DFT results

With HISS, we obtain for Ta4Cr3 (P6/mmm) a mean atomic volume of 15.1 Å³ per atom.